At the PET-OMat-S (machine-learned potential) level, HfWCSi (space group R3m) shows a bulk modulus of 188 GPa.
At the PBE level, Sc3Ga2N5 (space group C2/m) shows a bulk modulus of 194 GPa.
At the SevenNet-0 (machine-learned potential) level, CaHgC2O6 (space group R-3) shows a bulk modulus of 76 GPa.
At the MACE-MPA-0 (machine-learned potential) level, YLuO3 (space group P-3m1) shows a bulk modulus of 157 GPa.
According to PBEsol, AgVS3 (space group R3c) has a bulk modulus of 76 GPa.
According to PET-OMat-S (machine-learned potential), FeNiS2 (space group Fd-3m) has a bulk modulus of 112 GPa.
According to r²SCAN, Ba3ZrSn2O9 (space group P-3m1) has a bulk modulus of 161 GPa.
According to PET-OMat-S (machine-learned potential), Ti2HfCN2 (space group Immm) has a bulk modulus of 247 GPa.
At the MACE-MPA-0 (machine-learned potential) level, AlGa4As5 (space group R3m) shows a bulk modulus of 69 GPa.
According to PBE, Ca2NCl (calcium nitride chloride) (space group P-3m1) has a bulk modulus of 55 GPa.
According to PET-OMAD-S+D3(BJ) (machine-learned potential), Li2TiMoO6 (space group R3) has a bulk modulus of 123 GPa.
At the PET-OMat-S (machine-learned potential) level, TaCrMo4N6 (space group P3m1) shows a bulk modulus of 316 GPa.
At the PBE level, Zn2HfSnO6 (space group R3) shows a bulk modulus of 123 GPa.
According to PBE, YGaN2 (space group P3m1) has a bulk modulus of 118 GPa.
At the SevenNet-0 (machine-learned potential) level, Sr2PbRuO6 (space group P4/mmm) shows a bulk modulus of 117 GPa.
At the SevenNet-l3i5 (machine-learned potential) level, HfTaSi (space group Pnma) shows a bulk modulus of 151 GPa.